KRbSn2S2O (space group C2/m)
functional: DFT (PBEsol)
formation energy: -0.98 eV atom⁻¹

RuKO3 (space group R-3m, no. 166)
functional: DFT (PBEsol)
formation energy: -1.27 eV atom⁻¹

Zn3PtCa (space group Cmcm, no. 63)
functional: rev-vdW-DF2
remark: doubtful: it includes the strain energy of another functional's geometry
formation energy: -0.48 eV atom⁻¹

Pt2Pd3Fe4 (space group Imm2, no. 44)
functional: DFT (PBEsol)
formation energy: -0.07 eV atom⁻¹

HfNAt (space group Pmmn, no. 59)
functional: PET-MAD-S 1.6+D3(BJ) (machine-learned potential)
formation energy: -1.64 eV atom⁻¹

Zr2Nb2Fe4As3P (space group Pm)
functional: DFT-LDA
remark: doubtful: it includes the strain energy of another functional's geometry
formation energy: -0.87 eV atom⁻¹

PtCaGe (space group P-62m, no. 189)
functional: PET-OMat-S (machine-learned potential)
formation energy: -0.83 eV atom⁻¹

OsRu3Te4Se4 (space group C2/m, no. 12)
functional: vdW-DF-cx
remark: doubtful: it includes the strain energy of another functional's geometry
formation energy: -0.14 eV atom⁻¹